Computed values

compound, space group, system, functional, remark, result
HfZrO4 (hafnium zirconium oxide), "Pc, #7", "C-H pair (C_O–H_i), on the O site with 2 Hf + 1 Zr neighbours at a mean 2.11 Å, net spin 1 μB at charge +2 and 0 μB at charge +1, in a metastable form at charge +1", HISS + one-dimensional multiphonon theory with HSE06 coupling, "it has rearranged away from the named sites; one charge is never the lowest (negative U); the host also self-traps holes; depends on where the coupling is taken; such values missed their lab check badly, and real capture can be far faster", "direct multiphonon hole capture cross-section at 300 K, charge state +1 1.6e-23 cm²"
diamond cubic Si, Fd-3m, "In on Si's site next to interstitial C, net spin 1 μB at charge 0 and 0 μB at charge -1", DD-r2SCAN + one-dimensional multiphonon theory with HSE06 coupling, "from an extrapolated curve; other routes probably dominate; such values missed their lab check badly, and real capture can be far faster", "direct multiphonon hole capture cross-section at 300 K, charge state -1 1.5e-21 cm²"
monoclinic HfO2, "P21/c, #14", "Ti-N pair (Ti_Hf–N_i), net spin 1 μB at charge +2 and 0 μB at charge +1", HSE06 + one-dimensional multiphonon theory, "a lower electronic state was found; the host also self-traps holes; from an extrapolated curve; such values missed their lab check badly, and real capture can be far faster", "direct multiphonon hole capture cross-section at 300 K, charge state +1 2.5e-17 cm²; direct multiphonon hole capture cross-section at 150 K, charge state +1 3.6e-18 cm²; direct multiphonon hole capture cross-section at 450 K, charge state +1 5.5e-17 cm²; C_p (300 K, direct multiphonon capture, defect charge q = +1 before capture) 1.6e-10 cm³/s; activation energy of the hole capture cross section near 300 K for charge state +1 0.06 eV"
β-Si3N4, "P63/m, #176", "Ge-Ge pair (Ge_Si–Ge_Si), net spin 1 μB at charge -1 and 0 μB at charge -2, in a metastable form at charge -2", DD-r2SCAN + one-dimensional multiphonon theory with HSE06 coupling, "one charge is never the lowest (negative U); such values missed their lab check badly, and real capture can be far faster", "electron-capture cross section of the -1 charge state at 300 K, direct multiphonon process 4.4e-17 cm²"
hexagonal GaN, -, "Ca-P pair (Ca_Ga–P_N), net spin 0 μB at charge +3 and 1 μB at charge +2, in a metastable form at charge +3", HISS + one-dimensional multiphonon theory with HSE06 coupling, "it has rearranged away from the named sites; one charge is never the lowest (negative U); the same atoms are lower as another defect; the repulsion is overstated; such values missed their lab check badly, and real capture can be far faster", "direct multiphonon hole capture cross-section at 300 K, charge state +2 1.4e-19 cm²"
cassiterite (SnO2), -, "substitutional Hg impurity at the Sn site, net spin 1 μB at charge +1 and 2 μB at charge 0", DD-r2SCAN + one-dimensional multiphonon theory with HSE06 coupling, "from an extrapolated curve; other routes probably dominate; such values missed their lab check badly, and real capture can be far faster", "direct multiphonon hole capture cross-section at 300 K, charge state 0 3.5e-18 cm²"
3C-GaP, -, "substitutional Ni impurity at the Ga site, net spin 3 μB at charge 0 and 2 μB at charge -1", DD-r2SCAN + one-dimensional multiphonon theory with HSE06 coupling, "from an extrapolated curve; such values missed their lab check badly, and real capture can be far faster", "direct multiphonon hole capture cross-section at 300 K, charge state -1 5.4e-16 cm²"
zincblende InP, -, "substitutional Ag impurity at the In site, net spin 1 μB at charge -1 and 0 μB at charge -2", r2SCAN + one-dimensional multiphonon theory with HSE06 coupling, "from an extrapolated curve; other routes probably dominate; such values missed their lab check badly, and real capture can be far faster", "direct multiphonon hole capture cross-section at 300 K, charge state -2 4.4e-19 cm²"